DFT results

orthorhombic RhS₁₆W₇ in Amm2, treated as non-magnetic | HSE06+D3 | heat of formation -0.75 eV per atom
double perovskite AlCa₂O₆Ta | r²SCAN | heat of formation -3.38 eV per atom
orthorhombic Sb₃SeY₄ in Cmmm | GGA-PBEsol | heat of formation -1.38 eV per atom
trigonal La₄O₁₃Si₃Sr in P3̄ | r²SCAN | heat of formation -3.57 eV per atom
tetragonal RbSb₂Zn₂ in I4/mmm | r²SCAN | heat of formation -0.34 eV per atom
Ga36SbN35 in P3m1 | r2SCANh | heat of formation -0.58 eV per atom
tetragonal CoTi₂Zr in P4/mmm | r²SCAN | heat of formation -0.14 eV per atom
monoclinic LaP₂ in Cc | r²SCAN | heat of formation -1.27 eV per atom
NaPd3InSn in P3m1 | r²SCAN | heat of formation -0.49 eV per atom
rhombohedral As₂HgSn₂ in R3̄m | r2SCAN+rVV10 | heat of formation 0.02 eV per atom
PaC in Fm-3m, no spin | r²SCAN | heat of formation -0.57 eV per atom
monoclinic MnSi₁₆Ti₁₅ in Cm | LDA | heat of formation -0.79 eV per atom
hexagonal Sb₃Sn₃Y₁₀ in P6̄2m | r2SCAN+rVV10 | heat of formation -1.01 eV per atom
orthorhombic Cu₂RbS₄V in Ama2 | r²SCAN | heat of formation -0.99 eV per atom
tetragonal Au₃Pd₄Zn in P4/mmm | r²SCAN | heat of formation -0.24 eV per atom
trigonal BZr₁₆ in P3̄m1, treated as non-magnetic | r²SCAN | heat of formation -0.03 eV per atom